| crystal | space group | method | result |
|---|---|---|---|
| rhombohedral PdPtCuAg | R3m | r²SCAN | ⟨ε2^inter⟩ (800–2500 nm) 26 |
| tetragonal Ca4ZnIn3 | P4/mmm | r²SCAN | product of resistivity and electron mean free path along the least favourable axis 19.0 ×10⁻¹⁶ Ω m² |
| tetragonal MnCoZn2 | I4/mmm | r²SCAN | net magnetic moment μ 0.00 μ_B/atom |
| cubic LuBe13 | Fm-3c | r²SCAN | EFG tensor eigenvalue Vzz for Lu 0.00 ×10²¹ V/m² |
| tetragonal Ni2Pd9Zn | P4/mmm | r²SCAN | mean Bader atomic volume of nickel 11.1 Å³; mean Bader atomic volume of palladium 15.2 Å³; mean Bader atomic volume of zinc 11.1 Å³ |
| Ba4AgTi3O12 | Im-3m | r²SCAN | dNN(Ti–O) 1.93 Å; dNN(Ag–O) 2.10 Å; dNN(Ba–O) 2.85 Å |
| triclinic Ti7W6O30 | P1 | r2SCAN+U | bulk modulus 93 GPa |
| YScIr4 | F-43m | r²SCAN | plasma energy ħω_p 2.63 eV; vF,rms 2.75 ×10⁵ m/s; bulk resistivity × electron mean free path 22.1 ×10⁻¹⁶ Ω m² |